Calculated properties

Crystal & Symmetry & Case & Method & Remark & Result \\
\hline
tetragonal BTO (101) surface & P4mm, #99 & tetragonal perovskite structure, 17.2 Å slab, relaxed in the 1×1 cell, cut between atomic planes 0.05 Å apart, with O outermost on both sides & DFT (r2SCAN) & in r2SCAN the structure is unstable, or nearly so, even before it's strained; may depend on the slab's thickness; may be a surface state & lowest of the 2 distinct vacuum-referenced ionization energies 4.01 eV; depth of the highest occupied level below the vacuum level, larger of 2 distinct values 6.09 eV \\
hexagonal aluminum nitride & P6₃mc, #186 & cleavage through a sheet of Si on Al sites in the (10-10) plane, WZ structure, 1 Si per 4 primitive 2D cells (1.62 per nm²), cell charge q = 0, cut where the layer spacing is 1.79 Å, Al and N outermost on each face, Si on the cleaved face after relaxation & DFT (r2SCAN) & may depend on the slab's thickness; may be a surface state & energy to raise an electron from the highest filled state to the vacuum level at the face with Si 3.82 eV \\
cubic silicon & Fd3̄m, #227 & cleavage through a sheet of P on Si sites in the (111) plane, 3.9 P atoms/nm² (1 per 2 primitive surface cells), charge-neutral supercell, cleaved between atomic layers 2.36 Å apart, P on the relaxed cleavage surface & DFT (r2SCAN) & may depend on the slab's thickness; may be a surface state & energy to raise an electron from the highest filled state to the vacuum level at the face with P 5.27 eV \\